Simulation summary

Calculations on monoclinic (P21/c) Hf0.5Zr0.5O2 with Gd on 12.5% of the cation sites and compensating vacancies on 3.12% of the O sites (clamped to the polar phase's (001) plane at 0% biaxial strain, in its own lowest orientation, one quasi-random Hf14Zr14Gd4O62 cell) with r2SCAN+rVV10 yield an ECN of Gd of 6.7, a mean bond distance of Gd to its bonded neighbours of 2.309 Å, an ECN of Hf of 6.5, a mean bond distance of Hf to its bonded neighbours of 2.117 Å, an ECN of Zr of 6.5 and a mean bond distance of Zr to its bonded neighbours of 2.135 Å.

Calculations on Gd-doped monoclinic ZrO$_2$ (P21/c) with Gd on 6.25% of cation sites and charge-compensating vacancies on 1.56% of O sites (epitaxial constraint: polar phase (111), biaxial strain +3%, orientation of lowest energy for this phase, 1 SQS, Zr$_{30}$Gd$_2$O$_{63}$) with r2SCAN+rVV10 yield an ECN of Gd of 6.8, a mean bond distance of Gd to its bonded neighbours of 2.302 Å, an ECN of Zr of 6.6, a mean bond distance of Zr to its bonded neighbours of 2.141 Å, an ECN of O of 3.3 and a mean bond distance of O to its bonded neighbours of 2.145 Å.

With r2SCAN+rVV10, we obtain for antipolar orthorhombic Pbca HfO$_2$ with cation fractions of 3.12% gadolinium and 3.12% niobium (zero pressure, one Hf$_{30}$GdNbO$_{64}$ SQS) an ECN of Gd of 6.8, a mean bond distance of Gd to its bonded neighbours of 2.287 Å, an ECN of Hf of 6.8, a mean bond distance of Hf to its bonded neighbours of 2.134 Å, an ECN of Nb of 6.6 and a mean bond distance of Nb to its bonded neighbours of 2.050 Å.

Calculations on Gd-substituted polar orthorhombic Hf$_{0.5}$Zr$_{0.5}$O$_2$ with Gd on 6.25% of cation sites and 1.56% of the O sites vacant to compensate it ((111) film, biaxial strain ε = -3%, one quasi-random cation arrangement in a Hf$_{15}$Zr$_{15}$Gd$_2$O$_{63}$ cell) with r2SCAN+rVV10 yield an ECN of Gd of 6.4, a mean bond distance of Gd to its bonded neighbours of 2.273 Å, an ECN of Hf of 6.7, a mean bond distance of Hf to its bonded neighbours of 2.109 Å, an ECN of Zr of 6.6 and a mean bond distance of Zr to its bonded neighbours of 2.120 Å.